Simulation summary

hydroxylated α-cristobalite SiO2(101) (single silanols, 4.9 OH/nm²), reaction O-GaEt2* + N2H4 → O-GaEt(NHNH2)* + C2H6 (co-reactant's ligand exchange; following O-H* + GaEt3 → O-GaEt2* + C2H6; the grafted Ga is bonded to one O and one OH of the surface), cell area 1.63 nm²
functional: r²SCAN+rVV10
position of the slab's highest filled level on the vacuum scale prior to the reaction step: -6.14 eV
lowest unoccupied eigenvalue of the slab prior to the step (E_vac = 0): -1.47 eV
energy of the slab's highest occupied state with respect to vacuum after reaction and desorption of any gaseous byproduct: -5.42 eV
lowest unoccupied eigenvalue of the final-state slab (E_vac = 0, any gas-phase product removed): -1.30 eV